Simulation summary

crystal; system; method; remark; result
2H-MoTe2 (P63/mmc) substitutionally doped with arsenic to 5.4×10²⁰ cm⁻³ (2.08% of the tellurium sites); bulk layered host at its undoped r2SCAN+rVV10 lattice constants, regularly spaced neutral dopants, without spin-orbit effects; LAK on r²SCAN+rVV10 geometries; not checked against measurements; "magnetic moment per impurity atom 0.45 Bohr magnetons; atom-resolved magnetic moment M(As) 0.04 Bohr magnetons; magnetic moment on the neighbours of As 0.17 Bohr magnetons"
Mo(110)/TaN(001)/Mo(110) stack (bcc Mo, 4 atomic planes of rocksalt TaN); bottom-to-top order, 7:5:7 commensurate interface supercell (surface cells per layer), max. strain 0.9%, layer-to-layer twist of close-packed rows 9°, then 9°; PBEsol + Landauer transport; "the same calculation in r2SCAN missed its lab check on sharp joins of pure metals; an idealized interface"; "area-specific resistance 4.08 fΩ m²; mean electron reflectivity 83.1 %; specific Landauer conductance (per unit area) 0.2037 ×10¹⁵ S/m²"
HfO2(001) (monoclinic, aminated, 3.8 bridging NH2 + 3.8 bridging OH per nm²); "surface Hf atom (bonded to 5 O and N, and to O of the adsorbate; 1.2 Å below the adsorbate-free surface's top heavy atom; one of 2 alike) beside reacted acetylacetone (enol) (split into C5H7O2 (on Hf) and H (on N)), θ = 0.95 nm⁻²"; HSE06 ΔSCF on r²SCAN+rVV10 geometries; "its lab check passed, but had no case like this; the surface is metastable, as it has a lower form; its calibration, in a metal, may not carry over; other products may be lower; less sure for a transition metal in a compound"; EB(Hf 4f7/2) (adsorbate-free surface E_vac = 0, calibrated to one experimental line) 20.68 eV
Si on Ga's site near the interface of Si3N4 on the polar faces of GaN; d = 5.9 Å from interface 1 into GaN, (0001) Ga-face of GaN abutting Si3N4, NN: 4 N; HSE06; one site in one model; "total spin moment in charge state +1 0.00 Bohr magnetons; length of the shortest bond formed by the Si atom, with N, charge state +1 1.779 Å; IAO-based partial atomic charge on Si at total charge +1 1.44 e"
non-crystalline SiO2 with 4.1 surface OH groups per square nanometer; "reaction [C4H12NSi]* + Ru(PhEt)(Et-chd) → [C4H12NSi]Ru(PhEt)* + Et-chd (Ru(PhEt)(Et-chd) = (1-ethyl-1,4-cyclohexadiene)(ethylbenzene)ruthenium) at a full inhibitor layer of bis(dimethylamino)dimethylsilane (bound by SiMe2(NMe2)2 + H* → SiC4H12N* + C2H7N; 2.1 per nm²), cell footprint 1.45 nm²"; optB88-vdW//r²SCAN+rVV10; "not checked against measurements; a spectator ligand has slipped on or left its metal; from a constrained structure, not a true saddle; one patch of a glass that a learned potential made; the slab has a lower form; the true top may be higher"; "ETS relative to the separated reactants 2.27 eV; surface reaction barrier starting from the adsorbed state 3.48 eV"
monoclinic zirconium(IV) oxide; Ru_Zr, total spin moment of 1 μB in the -1 charge state and 0 μB in the -2 charge state; HISS; such barriers missed their lab check, and real ones can be far lower; "Eb,n (classical, CC diagram, q = -1 before capture) 0.11 eV; Marcus barrier for electron capture in charge state -1 0.09 eV"
CH3CH2CHC* dissociation to CH3CHCHC* + H* on the NiSi(111) surface exposing both Ni and Si; -; harmonic transition-state theory on optB88-vdW//rev-vdW-DF2; the same calculation in rev-vdW-DF2 missed its lab check on barriers; "decadic logarithm of the forward rate coefficient in s⁻¹ at 200 °C 1.8; decadic logarithm of the forward rate coefficient in s⁻¹ at 300 °C 3.8; decadic logarithm of the forward rate coefficient in s⁻¹ at 400 °C 5.2; log10 of the reverse rate constant in s⁻¹ at 300 °C, per site at unit coverages 3.6"
In-Ga-O in the amorphous phase (In:Ga at. ratio 3:1); "In atom (neighbours O at 2.02, 2.03, 2.04 and 2.06 Å; nearest metal Ga at 3.42 Å; 2.32 Å from the defect) at an O vacancy (charge +1; the missing O was bonded to 2 In and 1 Ga; nearest metals Ga at 2.0 Å, In at 2.3 Å, In at 2.4 Å, Ga at 2.9 Å and In at 3.5 Å)"; LAK on r²SCAN geometries; "a learned potential made the glass; it may ionize in a larger cell; this form is never the stable one in HSE06"; "s-projected atomic spin population (PAW sphere) 0.005 electrons; p-orbital spin population in the atom's PAW sphere 0.001 electrons; d-orbital spin population in the atom's PAW sphere 0.003 electrons"